{"compound": "HfZrSe2S2", "space_group": "P3m1", "method": "the study of doping limits (r2SCAN+rVV10, against HSE06's band edges)", "n-type doping limit below the CBM [eV]": -1.02}
{"compound": "Ba2Gd5Sb5Te2", "space_group": "#139", "system": "(001) face", "method": "r2SCAN", "surface energy σ [J/m^2]": 0.22}
{"compound": "Al2Ba2PdS12Si3", "space_group": "#140", "system": "P_S defect", "method": "r2SCAN, against HSE06's band edges", "acceptor level above the VBM [eV]": 1.66, "depth of the defect's deepest level from the nearer band edge [eV]": 1.33}
{"compound": "CsRu2Sb2", "space_group": "#139", "method": "r2SCAN+rVV10", "volume per atom [A^3/atom]": 27.6}
{"compound": "FeMoO4", "space_group": "P-1", "method": "r2SCAN+U", "shear modulus μ [GPa]": 57, "Young's modulus of elasticity [GPa]": 149}
{"compound": "CuNSr", "space_group": "#62", "method": "r2SCAN", "net magnetization [μB/atom]": 0.00}
{"compound": "As3B2S2", "space_group": "#143", "system": "(0001) face", "method": "r2SCAN+rVV10", "surface energy σ [J/m^2]": 0.12}
{"compound": "RbRh2Sb2", "space_group": "#139", "method": "r2SCAN+rVV10", "net magnetization [μB/atom]": 0.00}
{"compound": "Al10BaNi8", "space_group": "#123", "method": "r2SCAN", "net magnetization [μB/atom]": 0.00}
{"compound": "IrSr2Zn", "space_group": "#160", "method": "r2SCAN+rVV10", "computed E_g [eV]": 0.00}
{"compound": "FeB-type GeZr", "method": "r2SCAN", "volume per atom [A^3/atom]": 18.8}
{"compound": "NaRb2", "space_group": "#194", "method": "r2SCAN+rVV10", "volume per atom [A^3/atom]": 72.3}